First-principles data

1. SiO2 on Si0.75Ge0.25(001) strained to Si, Ge atom (bonded to 4 Si at 2.41 to 2.70 Å; 2.1 Å from the defect's centre; 6.6 Å into the Si0.75Ge0.25 from the interface) at a Ge vacancy (charge -2; 7.7 Å into the Si0.75Ge0.25 from the interface) in a stack: HSE06 ΔSCF (remark: atoms' shifts narrowly missed their lab check; one small model of the interface; the alloy is an ordered stand-in) Ge 2p core-level shift relative to the mean binding energy inside defect-free Si₀.₇₅Ge₀.₂₅ -1.02 eV
2. diamond-cubic Ge (Fd3̄m), nitrogen on a lattice site complexed with bismuth on a lattice site, at the measured lattice, charge 0, atom: Ge with 1 N at 1.95 Å and 3 Ge at 2.44 to 2.54 Å, 2.0 Å from the defect: HSE06 ΔSCF on r²SCAN geometries (remark: such values missed their lab check; one k-point can split like atoms by about 0.3 eV) Ge 2p BE shift vs. pristine crystal 0.50 eV
3. fully strained Si₀.₅Ge₀.₅ epilayer on (001)-oriented silicon, Ge atom (bonded to 1 Si at 2.40 Å and 2 Ge at 2.45 to 2.60 Å; 2.1 Å from the defect's centre; 4.9 Å into the Si0.5Ge0.5 from the interface) at a Ge vacancy (charge 0; 3.5 Å into the Si0.5Ge0.5 from the interface) in a stack: HSE06 ΔSCF (remark: atoms' shifts narrowly missed their lab check; one small model of the interface) Ge 2p core-level shift relative to the mean binding energy inside defect-free Si₀.₅Ge₀.₅ -0.08 eV